DFT results

When Ba1 Sb2 Te4 (No. 63) is calculated with r²SCAN+rVV10 shifted to the HSE06 gap, the computed blueshift of the absorption onset from the bandgap is 0.17 eV, the energy at which direct absorption first reaches 10 per micrometre is 1.02 eV, the α_dir(589 nm) is 62 per μm and the ideal PCE at 0.5 μm absorber thickness (direct transitions only) is 10.1 %.

We ran r2SCAN on Cu4 Pt3 Zn1 (No. 71) and found that its per-atom electron population of the occupied Pt(5d) states is 9.2, its normalized first moment of the occupied Pt 5d projected density of states about E_F is -3.22 eV, its per-atom electron population of the occupied Cu(3d) states is 9.8, its normalized first moment of the occupied Cu 3d projected density of states about E_F is -2.67 eV, its per-atom electron population of the occupied Zn(3d) states is 10 and its normalized first moment of the occupied Zn 3d projected density of states about E_F is -7.30 eV.

When Fe3 V2 (No. 139) is calculated with r2SCAN (remark: metallic, and in good metals electrons carry most of the heat), the K/G is 1.52, the compressional wave velocity is 6.20 km s⁻¹, the sound velocity v_T (shear mode) is 3.67 km s⁻¹, the mean acoustic wave velocity is 4.06 km s⁻¹, the Debye temperature T_D is 522 K and the amorphous limit of the lattice thermal conductivity is 1.4 W/(m K).

We ran r2SCAN on F1 S2 Sn1 Sr1 (No. 129) and found that its imaginary part of the dielectric constant due to interband transitions at 0.5 eV is 1.5, its imaginary part of the dielectric constant due to interband transitions at 0.75 eV is 0.01, its imaginary part of the dielectric constant due to interband transitions at 1 eV is 0.25, its imaginary part of the dielectric constant due to interband transitions at 1.25 eV is 0.86, its imaginary part of the dielectric constant due to interband transitions at 1.5 eV is 1.6 and its imaginary part of the dielectric constant due to interband transitions at 2 eV is 4.7.

We ran r2SCAN on PrAlH6 (R-3m) and found that its energy separation ΔE to the next valence band is 0.11 eV.

When Ca4ScNb3N8 (R-3m) is calculated with r2SCAN, the d_NN(Nb–N) is 2.16 Å, the d_NN(Sc–N) is 2.23 Å and the d_NN(Ca–N) is 2.40 Å.

When Rb3Cu2Br2Cl5 (I4/mmm) is calculated with r²SCAN+U+rVV10, the plasma frequency is 1.73 eV, the √⟨v_F²⟩ is 4.51 ×10⁵ m/s, the resistivity–mean free path product (ρλ) is 77.3 ×10⁻¹⁶ Ω m², the lowest Drude plasma frequency is 0.05 eV, the largest intraband plasma frequency is 2.12 eV and the best-axis ρλ is 51.5 ×10⁻¹⁶ Ω m².

We ran r²SCAN+rVV10 on Co1 Tb6 Te2 (No. 26) and found that its enthalpy of formation is -0.77 eV per atom.